DFT results

CdPbHg4Zn2Te8 (space group Cm)
functional: PBEsol+D3(BJ)
theoretical electronic band gap: 0.23 eV

Ni5Sn (space group Cmmm)
functional: MACE-MPA-0 (machine-learned potential)
formation energy: -0.09 eV/atom

HgAsSb (space group P3m1), -1% biaxial strain in the (0001) plane
functional: DFT (r2SCAN)
a: 4.006 Å
c lattice constant: 5.847 Å
calculated density: 8.118 g/cc
mean nearest-neighbour (NN) spacing: 2.865 Å
d_min(Hg–first shell): 3.132 Å
longest Hg bond length in the first coordination shell: 3.248 Å

CrFe5Al2 (space group I4/mmm), +2.4% uniaxial strain along [001], other dimensions held
functional: MS1
electronic DOS in a window of about ±0.2 eV centered on the Fermi energy: 0.391 states/eV per atom
near-E_F spin polarization: 75.45 %
highest spin magnetic moment among all atomic sites: 2.654 μB

AgCuIn4 (space group C2/m)
functional: optB86b-vdW
remark: doubtful: it includes the strain energy of another functional's geometry
formation energy: 0.04 eV/atom

CaCoGe (space group Pnma), at 6 GPa
functional: DFT-PBEsol
bulk modulus B: 117 GPa

Sc3SnO2 (space group P6_3/mmc), +1.5% shear strain between [0001] and [1-100]
functional: DFT-PBEsol
electronic DOS in a window of about ±0.4 eV centered on the Fermi energy: 0.489 states/eV per atom
strain energy per atom: 0.857 meV/atom
shear stress: 1.295 GPa

CdAlBSnO6 (space group R3)
functional: DFT-PBEsol
formation energy: -1.95 eV/atom

anatase-type stannic oxide
functional: RPA@r²SCAN
formation energy: -1.84 eV/atom
measured: SnO2 (tetragonal, P42/mnm): formation enthalpy -581 kJ/mol, or -2.01 eV/atom (293 K)

Sr2Mn2OSe2F2 (space group I4/mmm), no spin
functional: DFT (r2SCAN)
electronic DOS in a window of about ±0.2 eV centered on the Fermi energy: 0.940 states/eV per atom
energy difference ΔE with respect to the ferromagnetically initialised state: 2346 meV per Mn atom

Rb2LaYO4 (space group P2/m)
functional: hybrid DFT (HSE06)
theoretical lowest direct band-gap energy E_dir: 4.606 eV
median photon energy of the optical transitions: 10.90 eV

HfIrGa5 (space group P4/mmm)
functional: hybrid DFT (HSE06)
volume: 17.0 A^3/atom